DFT results

Al2Pt3La in P6/mmm, No. 191, neutral La vacancy (V_La), 36-site supercell; HSE; DOS within ~0.4 eV of E_F: 0.309 states/eV per atom
Al5Mo in R-3c, No. 167; HSE; DOS within ~0.4 eV of E_F: 0.223 states/eV per atom
L12 PtFe3 in Pm-3m, No. 221, Cu-for-Fe substitution (Cu_Fe), 1-in-24 replacement; WC; DOS within ~0.4 eV of E_F: 1.226 states/eV per atom; spin polarization near the Fermi level: -24.31 %; total magnetization of the cell: 61.58 Bohr magnetons; maximum local spin moment: 2.615 Bohr magnetons
AgInSn2 in P4/mmm, Pb substituting for Ag, 1 in 9; AM05; DOS within ~0.4 eV of E_F: 0.414 states/eV per atom